Calculated properties

formula, symmetry, system, method, remark, result, expt.
monoclinic HfSe2, P21/c, +2% isotropic strain within the (100) plane, r2SCAN, doubtful, ε(0) 23.2, "unstrained HfSe2 (P-3m1): static permittivity 38.2 (in the basal plane, infrared reflectivity)"
monoclinic Fe2CoNi, P2/m, -, PET-OMat-S (machine-learned potential), -, atomic volume 11.3 Å³ per atom, -
tetragonal TiTaC2, P4/mmm, -, r2SCAN, -, "near-Fermi-level density of states (DOS, window half-width ≈ 0.2 eV) 0.281 states/eV per atom; Fermi velocity averaged over the Fermi surface 7.188 10⁵ m/s; Hill shear modulus 229.4 GPa; polycrystalline Young's modulus (Hill) 550.5 GPa; elastic tensor component C11 601.6 GPa; elastic tensor component C12 189.2 GPa", -
orthorhombic NbMoSi4, Cmme, -, MACE-MPA-0 (machine-learned potential), -, E_form -0.50 eV per atom, -